PET-MAD-S 1.6+D3(BJ) (machine-learned potential) predicts that Ga3AlN3P [R3m] has a GH of 90.47 GPa, a Young's modulus E in the Hill approximation of 227.4 GPa, a C11 of 302.8 GPa, a C12 of 95.92 GPa, a C13 of 73.05 GPa and a C33 of 315.1 GPa.